First-principles data

Formula & Space group & Case & Functional & Remark & Surface energy [J/m²] & measured \\
\hline
Al$_{2}$Ta$_{3}$C & P4$_{1}$32 & (001) surface, 5.3 Å film & DFT-LDA & doubtful: it includes the strain energy of another functional's geometry & 3.3 & - \\
AuAgCs$_{2}$Cl$_{2}$Br$_{4}$ & I4/mmm & (100) surface, 11.3 Å film & GGA-PBEsol & - & 0.1 & - \\
Na$_{3}$Ba$_{3}$PBi$_{2}$ & P$\bar{6}$2m & (10$\bar{1}$0) surface, 7.2 Å film & MACE-MPA-0 (machine-learned potential) & - & 0.5 & - \\
CuY$_{2}$Se & Cmcm & (100) surface, 3.9 Å film & GGA-PBEsol & - & 1.3 & - \\
Zn$_{2}$Au$_{2}$MgBa & P$\bar{3}$m1 & (10$\bar{1}$0) surface, 3.9 Å film & GGA-PBEsol & - & 1.0 & - \\
NiIr$_{2}$Ru$_{3}$ & P3m1 & (11$\bar{2}$0) surface, 4.0 Å film & r2SCAN+rVV10 & doubtful: it includes the strain energy of another functional's geometry & 3.5 & - \\
α-cristobalite SiO$_{2}$ & P4$_{1}$2$_{1}$2 & (101) surface, 12.3 Å film & PBEsol+D3(BJ) & doubtful: it includes the strain energy of another functional's geometry & 0.7 & SiO2 (phase not stated): mean surface energy 0.2577 J/m² (powder, filler surface in air, sum of dispersion and polar components, gravimetric wetting measurement) \\
Al$_{5}$IrFe$_{4}$ & P4/mmm & (110) surface, 4.1 Å film & GGA-PBEsol & - & 2.1 & - \\
AlInSrGe$_{2}$ & P3m1 & (11$\bar{2}$0) surface, 8.7 Å film & HSE12s & doubtful: it includes the strain energy of another functional's geometry & 0.7 & - \\
Cu$_{8}$Ni & I4/mmm & (001) surface, 3.6 Å film & PET-OMat-S (machine-learned potential) & - & 1.7 & - \\
GaPt$_{2}$Si & P2$_{1}$/m & (001) surface, 6.2 Å film & r²SCAN & - & 1.3 & - \\
Mg5AgIn4 & P4/mmm & (110) surface, 9.2 Å film & DFT-LDA & doubtful: it includes the strain energy of another functional's geometry & 0.8 & - \\
BiRuSb & P2$_{1}$/c & (010) surface, 13.6 Å film & AM05 & doubtful: it includes the strain energy of another functional's geometry & 1.1 & - \\
In2AlN2As & Imm2 & (100) surface, 9.2 Å film & DFT-LDA & doubtful: it includes the strain energy of another functional's geometry & 1.0 & - \\
AlZn$_{2}$Au$_{2}$ & Cmc2$_{1}$ & (100) surface, 8.7 Å film & HSE & doubtful: it includes the strain energy of another functional's geometry & 1.0 & - \\
AgPt$_{2}$Sc$_{4}$ & R$\bar{3}$m & (0001) surface, 22.2 Å film & SevenNet-l3i5 (machine-learned potential) & - & 0.8 & - \\